At the r²SCAN level, S substituting for Te in CuSbTe (P213) (1 in 8) shows a substitution energy of -0.17 eV. At the HSE06 level, a Zn dopant on an Al site (ZnAl) (site 1 of 2) in aluminum hydride (Cmcm, No. 63) (1 in 18) (remark: doubtful: it includes the strain energy of another functional's geometry) shows a substitution energy of 3.33 eV. According to r²SCAN, a Ga dopant on a Si site (GaSi) in Mn2AlSi (manganese aluminum silicide) (P4/mmm, No. 123) (1 in 8) (remark: doubtful: it includes the strain energy of another functional's geometry) has a substitution energy of 0.61 eV. According to r2SCAN+SOC, a Zr dopant on an Al site (ZrAl) in intermetallic WAl12 (Im-3, No. 204) (1 in 24) has a substitution energy of -0.04 eV. According to HSE06, Sr substituting for Ba in BaTeS3 (Pnma) (1 in 8) has a substitution energy of 0.52 eV. According to PBEsol, a Pb dopant on an Al site (PbAl) (site 2 of 4) in intermetallic TiWPt2Al4 (Pmm2, No. 25) (1 in 16) has a substitution energy of 2.46 eV. At the PET-OMAD-S (machine-learned potential) level, a Nb dopant on a Zr site (NbZr) in intermetallic ZrAu2Al (Fm-3m, No. 225) (1 in 8) shows a substitution energy of 1.70 eV. According to optB86b-vdW, W substituting for Ca in CaMgY2 (P4mm) (1 in 8) (remark: doubtful: it includes the strain energy of another functional's geometry) has a substitution energy of 2.73 eV. According to BLYP, Lu substituting for Sr in Sr2Cu3O5 (Cmmm) (1 in 8) (remark: doubtful: it includes the strain energy of another functional's geometry) has a substitution energy of -1.60 eV. According to PET-OMat-S+D3(BJ) (machine-learned potential), Ru substituting for Ga in zinc-blende GaN (F-43m) (1 in 16) has a substitution energy of 4.47 eV. At the PBEsol level, a Mn dopant on a Hf site (MnHf) in orthorhombic-II hafnium oxide (1 in 8) shows a substitution energy of 6.48 eV. According to PBEsol, Sc substituting for Ti in TiNb3 (Fm-3m) (1 in 8) has a substitution energy of 0.58 eV. According to r2SCAN+rVV10, a Si dopant on a Zn site (SiZn) in kesterite copper zinc germanium sulfide (1 in 5) (remark: doubtful: it includes the strain energy of another functional's geometry) has a substitution energy of 2.99 eV. At the rev-vdW-DF2 level, a Cu dopant on a Ga site (CuGa) in SC16 gallium arsenide (1 in 32) (remark: doubtful: it includes the strain energy of another functional's geometry) shows a substitution energy of 0.98 eV. According to r2SCAN+rVV10, a Ni dopant on an As site (NiAs) in AsNbO4 (P-1, No. 2) (1 in 6) (remark: doubtful: this method may have relaxed the cell to another structure than the given one) has a substitution energy of 2.30 eV. According to r²SCAN, Pb substituting for In (site 1 of 4) in In2Ga2P3As (Pm) (1 in 8) has a substitution energy of 1.71 eV. According to r²SCAN, a Co dopant on an Ir site (CoIr) in intermetallic ZrTaIr2 (P4/mmm, No. 123) (1 in 16) has a substitution energy of 1.37 eV. At the WC level, a Ga dopant on a Si site (GaSi) in wurtz-stannite copper zinc silicon sulfide (1 in 4) (remark: doubtful: it includes the strain energy of another functional's geometry) shows a substitution energy of 0.33 eV. At the r²SCAN level, a Sn dopant on a Sb site (SnSb) in Ba2SbTe5 (I4mm, No. 107) (1 in 4) (remark: doubtful) shows a substitution energy of -0.23 eV. At the r2SCAN+SOC level, La substituting for Sr in Ba5Sr4Ca4 (P-1) (1 in 8) (remark: doubtful: it includes the strain energy of another functional's geometry) shows a substitution energy of 0.51 eV. According to HSE06, a Se dopant on a P site (SeP) (5-fold site) in La2Ir2Pt2P3 (lanthanum iridium platinum phosphide) (I-4m2, No. 119) (1 in 12) has a substitution energy of 1.46 eV. At the HSE06 level, an In dopant on a Ge site (InGe) (site 1 of 3) in Ca2Ir3NiGe4 (calcium iridium nickel germanide) (C222, No. 21) (1 in 12) shows a substitution energy of 0.71 eV. According to r²SCAN, an In dopant on a Cd site (InCd) (site 2 of 3) in Cd3Zn3Se5Te (Cm, No. 8) (1 in 9) has a substitution energy of 1.19 eV. At the LDA level, a Bi dopant on a Te site (BiTe) (site 3 of 3) in ordered PbSe0.5Te0.5 (Pm, No. 6) (1 in 6) shows a substitution energy of 1.18 eV.